With r2SCAN meta-GGA, we obtain for a Pt-on-Pd substitution (site 3 of 5) in Sn3Pd12W [P4/mmm] (4.17% Pt-doped) a unit-cell parameter a of 3.965 Å, a unit-cell edge length c of 16.02 Å, an avg. dopant–NN distance (12 neighbors) of 2.840 Å and a per-atom volume change ΔV/V_0 of 0.066 %. With DFT (PBEsol), we obtain for the (100) surface of YTiGe [I4/mmm] (4.0 Å film) a magnetization M of 0.42 Bohr magnetons per atom. With HSE06 hybrid DFT, we obtain for Mo3Al2C [P4132] a N(E) within ~0.4 eV of E_F of 0.488 states/eV per atom. With HSE06 hybrid DFT, we obtain for a (10-11)-oriented Co6TaGe6 surface [P6/mmm] (7.5 Å slab) a N(E) within ~0.2 eV of E_F of 0.379 states/eV per atom. Calculations on Co6BSi2 [P-62m] with DFT (PBEsol) yield a N(E) within ~0.4 eV of E_F of 1.079 states/eV per atom, a spin polarisation of the electronic states near the Fermi level of -39.99 %, a largest atomic spin magnetic moment of 0.894 Bohr magnetons, a MAE per atom (> 0 for easy axis) of -0.008 meV per atom, a magnetocrystalline anisotropy energy per unit volume (positive values favor an easy axis) of -0.135 MJ/m³ and an orbital magnetic moment of the most magnetic element of 0.030 Bohr magnetons. Calculations on NbN [I41md] with r2SCAN meta-GGA yield a formation energy of -1.35 eV per atom. In experiments on NbN (hexagonal), the formation enthalpy is -56.8 kcal/mol. With r²SCAN50, we obtain for Ba4SiGe3N8 [P-4] a computed energy band gap of 6.39 eV. With HSE06 hybrid DFT, we obtain for a (110)-oriented IrRuMnGe surface [F-43m] (6.3 Å slab) a computed energy band gap of 0.00 eV. Calculations on a neutral Zn-on-Cu antisite defect (13-fold site) in Zn2Cu7 [P-62m] (calculated in a cell of 27 atoms) with HSE06 hybrid DFT yield a N(E) within ~0.4 eV of E_F of 0.225 states/eV per atom. Calculations on a (001)-oriented MgBaS2 surface [Pmmn] (9.4 Å slab) with r²SCAN+D4+SOC yield an electron affinity χ of 1.91 eV. Calculations on a (101)-oriented Cu4Pd5W surface [P4/mmm] (11.0 Å slab) with r2SCAN meta-GGA yield a surface formation energy of 1.94 J/m². With r2SCAN meta-GGA, we obtain for a (100)-oriented Zn2Mg2Sr surface [I4/mmm] (13.3 Å slab) a surface formation energy of 0.80 J/m². Calculations on PdRuAs [F-43m] with DFT (PBEsol) yield a Poisson's ratio (Voigt–Reuss–Hill average) of 0.337, a speed of sound (longitudinal, polycrystalline) of 5.456 km s⁻¹, a shear sound speed (polycrystalline) of 2.706 km s⁻¹ and a Debye temperature from elastic constants of 362.2 K. With HSE06 hybrid DFT, we obtain for a thin (11-20)-oriented layer of BaGeAs (around 9 angstroms thick, outermost arsenic swapped out for antimony) a workfunction of 3.28 eV. With MVS, we obtain for the neutral Pd vacancy (site 2 of 3) in Pd3Y4Ge [Pmm2] (calculated in a cell of 32 atoms) a N(E) within ~0.4 eV of E_F of 0.639 states/eV per atom. With PET-OMAD-S (machine-learned potential), we obtain for a neutral interstitial B atom in ordered BaMg2In1.5Ga0.5 [P-4m2] (30-atom supercell, referenced to the pure elements) a formation enthalpy of 1.47 eV.